Computed values

* KScTeS (space group C2/m, #12): DFT (r2SCAN) formation energy -1.7 eV/atom
* NbMoN2 (space group P-31m, #162): hybrid DFT (HSE06) formation energy -0.7 eV/atom
* MnPtCu2 (space group I4/mmm, #139): DFT-PBEsol formation energy -0.1 eV/atom
* RaGa2Br6 (space group R3, #146): r2SCAN+D3(BJ)+SOC formation energy -1.6 eV/atom
* Rh3In (space group Pmmn, #59): hybrid DFT (HSE06) (remark: doubtful: it includes the strain energy of another functional's geometry) formation energy -0.3 eV/atom
* Hf2CrRh (space group P4/mmm, #123): MACE-MPA-0 (machine-learned potential) formation energy -0.5 eV/atom
* BaPdTe (space group I41md): hybrid DFT (HSE06) (remark: doubtful: it includes the strain energy of another functional's geometry) formation energy -1.5 eV/atom
* SrCa2MgAu4 (space group R-3m, #166): PET-OMAD-S (machine-learned potential) formation energy -0.7 eV/atom
* Tl2GeF6 (space group Fm-3m): PET-MAD-S 1.6 (machine-learned potential) formation energy -2.5 eV/atom
* Cd2Pb3Sn3S8 (space group Pmm2, #25): DFT (r2SCAN) formation energy -0.6 eV/atom
* La4NiPt3Sn2 (space group Cm, #8): MACE-MPA-0 (machine-learned potential) formation energy -1.0 eV/atom
* Li2Cd2In2Te5Se (space group P1): hybrid DFT (HSE06) formation energy -0.7 eV/atom